Simulation summary

the aqueous conversion of [TaF2(OH)4]⁻ (octahedral, singlet) to [TaOF2(OH)2]⁻ (square pyramidal, singlet) (water in the balanced reaction taken as liquid) was studied in LC-ωPBE-D3(BJ)/SMD//B3LYP-D4 with no outer waters (remark: not checked against measurements), where its standard Gibbs energy change at 25 °C equals 6.8 kJ/mol. Within r²SCAN+rVV10, a 2-atom Mo cluster on bare Si0.5Ge0.5(100), with buckled dimers (p(2×2)) (lowest-energy structure lying parallel to the surface) (remark: an atom lies within the surface) is found to have a shortest Mo-Mo distance within the cluster of 2.23 Å, a shortest distance to a surface Si atom of 2.53 Å, a net Bader charge on the cluster of 0.94 e, a net Hirshfeld spin moment on the cluster of 1.0 μB and an adhesion energy against the free cluster frozen in this shape (positive if bound) of 6.37 eV. Within transition-state theory on rev-vdW-DF2//r²SCAN+rVV10 (no better than guessing on published processes), the initial uptake of bis(ethylcyclopentadienyl)ruthenium after the inhibitor acetylacetone (enol) (100 Pa; a full layer wherever it stays) on bare Mo(110) versus methylated amorphous SiO2 (SiOCH model) with 2.8 Si-CH3 per nm² and 1.4 OH per nm² (under 10 Pa of precursor) (remark: this method missed its lab check on sticking probabilities; first steps on ideal surfaces, not a film's selectivity; one patch of a glass that a learned potential made; the limits are for a further step that takes 1 s or no time; the slab may have a lower form; this approach missed its lab check on selectivity; uptake on Mo(110) may be too high; uptake on SiOCH may be too high) is found to have a lower limit of log10 of the uptake rate on Mo(110) over that on SiOCH (150 °C) of -9.0 and a upper limit of log10 of the uptake rate on Mo(110) over that on SiOCH (150 °C) of -6.0. Within r²SCAN, an O atom (bonded to 1 In and 3 Zn; 3.09 Å from the defect) at an O vacancy holding one H (charge -1; as H on metal; the missing O was bonded to 1 In and 3 Zn; nearest metals In at 1.4 Å, Zn at 1.8 Å, Zn at 2.1 Å, Zn at 2.7 Å and Zn at 3.3 Å) in amorphous ternary oxide containing indium and zinc in a mole ratio of 1 to 3 (remark: not checked against measurements; a learned potential made the glass; it may ionize in a larger cell; metals trap two of the electrons, and in HSE06 such forms are almost never as stable as charge +1; without the cell's charged background, about 0.2 eV higher per unit of positive charge; with the core hole its sign may differ) is found to have an initial-state O 1s binding-energy shift (relative to its element's mean in the defect-free film) of -0.10 eV and an initial-state O 1s binding-energy shift (relative to the same atom without the defect) of 0.04 eV. Within PBEsol on r²SCAN geometries, nickel interstitial in amorphous Si3N4 (Fermi level in the centre of the gap) (remark: not checked against measurements; a learned potential made the glass; the guest binds to a flaw of the glass in some cells; this method may prefer other sites) is found to have a most stable charge state of 0.00 e. the loss of one H atom from adsorbed CHCHCCH to the Co/Si-terminated CoSi2(110) surface, leaving CHCHCC* and H* was studied in harmonic transition-state theory on RPBE//rev-vdW-DF2, where its log10 of the forward rate constant in s⁻¹ (200 °C) equals -4.0, its log10 of the forward rate constant in s⁻¹ (300 °C) equals -0.9, its log10 of the forward rate constant in s⁻¹ (400 °C) equals 1.3 and its log10 of the backward rate constant in s⁻¹ (300 °C, per site at unit coverages) equals 7.2. Within RPBE//rev-vdW-DF2, Al(CH3)F2(ads) → Al(CH3)F(ads) + F(ads) on Al-terminated γ-TiAl(110) (remark: this method puts whole depositions too far uphill) is found to have a reaction energy (each species adsorbed separately) of 0.45 eV. Within rev-vdW-DF2, the reaction CH3CH2CH3* → CH3CH2CH2* + H* on Al/Sc-terminated Al3Sc(111) is found to have a C-H distance in the transition state (breaking bond) of 1.77 Å, a magnitude of the transition state's imaginary frequency (rigid slab) of 570 cm-1, a net Bader charge on the adsorbate in the transition state of -0.91 e and a zero-point correction to the forward barrier of -0.22 eV. a single water molecule introduced into a-InGaZnO4 (remaining whole or reacting to form two -OH groups) (Fermi level at the conduction band minimum, against water vapour) was studied in HSE (remark: a learned potential made the glass; not checked against measurements, and a related check on crystals missed; without dispersion), where its standard deviation over sites beside voids of the formation energy (charge 0, as two hydroxyls) equals 0.31 eV and its standard deviation over sites beside voids of the formation energy (charge 0, as a whole molecule) equals 0.22 eV. Within r²SCAN on r²SCAN+rVV10 geometries, a C atom (bonded to 3 H and C; C-C 1.53 Å) of intact adsorbed ZnEt2 on bare Mo(110) slab (adsorbed at an areal density of 0.89/nm²) (remark: at best metastable, as a reacted form is lower; a charge-transfer final state, so the main line may lie higher) is found to have a Bader charge of C (with the core hole, counting its charge) of -1.10 e and an adsorbate's gain of Bader electrons with the core hole (which overstates the charge transfer) of 0.52. Within r²SCAN, Sn on Zn's site next to interstitial H in wurtzite ZnO (P63mc) (charge +1) is found to have a Bader charge of Zn (mean over 3 atoms 3.8 Å from the defect's centre) of 1.27 e and a Bader charge of O (one atom 4.5 Å from the defect's centre) of -1.27 e. the reactant complex of the gas-phase silylation Ti(N(CH3)2)4 + SiH4 → Ti(N(CH3)2)3(SiH3) + HN(CH3)2 (S = 0) was studied in ωB97M-V//ωB97X-D3(BJ) (remark: not checked against measurements), where its enthalpy at 298 K relative to the separated reactants equals -10.5 kJ/mol. the W vacancy–H adatom complex in freestanding monolayer 2H-WSe2 was studied in rev-vdW-DF2 (remark: not checked against measurements), where its formation energy when neutral (from H2 gas and bcc W) equals 5.02 eV. Within DFT-LDA, Zn-Hf co-doped h-BN-like GaN (16.7% Zn, 16.7% Hf of cation sites), constrained to be planar (cell and ions relaxed to zero stress, single Ga32Zn8Hf8N48 SQS cell) (remark: not checked against measurements) is found to have an energy relative to the wurtzite phase of 274.7 meV per formula unit. the reaction SiHCl* → SiCl* + H* on Si-terminated tetragonal WSi2(112) was studied in RPBE//rev-vdW-DF2 (remark: the barrier may be too low, as DFT didn't follow the whole path), where its activation barrier from the adsorbed reactant equals 0.61 eV. Within GGA-PBEsol, LaPtSn (P-62m) (r2SCAN structure) is found to have a ballistic conductance per area (across the (0001) plane) of 0.231 ×10¹⁵ S/m², a ballistic conductance per area (across the (10-10) plane) of 0.117 ×10¹⁵ S/m², a ballistic conductance per area (across the (11-20) plane) of 0.120 ×10¹⁵ S/m² and a ballistic conductance per area (across the (10-11) plane) of 0.215 ×10¹⁵ S/m². Within rev-vdW-DF2, an ordered monolayer of the phosphonic acid C12H27O3P (R-PO(OH)2 → RPO3H* + ½ H2, R = dodecyl) on adsorbate-free Cu(100) surface (3.94 molecules/nm², 1 per cell) (remark: this kind of calculation missed its lab check; such tilts were far too large) is found to have a tilt of the tails from the surface normal of 48 degrees. oxygen vacancy in amorphous In–Ga–O (In:Ga = 1:2) (electron chemical potential at the CBM, ½O2 as the reservoir) was studied in HISS (remark: a learned potential made the glass; not checked against measurements; some of its traps are shallow in r2SCAN, and may ionise in a larger cell), where its standard deviation over sites of the formation energy (charge 0) equals 0.44 eV. Within rev-vdW-DF2, the CH2CHC(O)CHCCHC* + O* → CHCHC(O)CHCCHC* + OH* step on the (0001) surface of Ru is found to have a C-H distance in the transition state (breaking bond) of 1.52 Å, a H-O distance in the transition state (forming bond) of 1.30 Å, a magnitude of the transition state's imaginary frequency (rigid slab) of 1597 cm-1, a net Bader charge on the adsorbate in the transition state of -2.26 e and a zero-point correction to the forward barrier of -0.16 eV. The reaction Zr* + F* + HCl(g) → ZrCl* + HF(g) at a top Zr atom (originally bonded to 6 F) on amorphous ZrF4 (1.39 nm² cell) was studied in rev-vdW-DF2//r²SCAN+rVV10 (remark: not checked against measurements; one site of one small amorphous model), where its reaction energy of the ligand's uptake equals 0.28 eV. Within LAK on r²SCAN geometries, an O atom (bonded to 1 In and 2 Ga at 1.82 to 2.17 Å) in In-Ga-Zn oxide (amorphous, 3:1:2 metal atomic ratio) (undefected host, quenched structure no. 5) (remark: such values missed their lab check; a learned potential made the glass) is found to have a quadrupole coupling C_Q of ¹⁷O of 4.83 MHz. N2 adsorbed on bare TiN(100) (coverage 0.86 per nm², intact) was studied in vdW-DF2 (remark: the same calculation in r2SCAN+rVV10 missed its lab check), where its adsorption energy (negative if bound) equals -0.43 eV. Within r²SCAN on r²SCAN+rVV10 geometries, a surface Ir atom (bonded to 9 Ir, and to Co of the adsorbate; level with the adsorbate-free surface's top heavy atom; one of 3 alike) beside reacted CoCp(CO)2 (split into C5H5Co (on Ir) and 2 × CO (on Ir)) on bare Ir(111) slab (adsorbed at an areal density of 0.98/nm²) (remark: other products may be lower) is found to have a Bader charge of Ir (ground state) of -0.12 e, a Bader charge of Ir (with the core hole, counting its charge) of -0.28 e and a range of the initial-state Ir 4f7/2 shifts over the like atoms (highest less lowest) of 0.10 eV. the isolated neutral C–Ti diatomic system (lowest electronic state found, head-on collision, vs. center-of-mass energy) was studied in scalar-relativistic Hartree-Fock (remark: not checked against measurements), where its distance of closest approach (at 3000 eV) equals 0.1987 Å.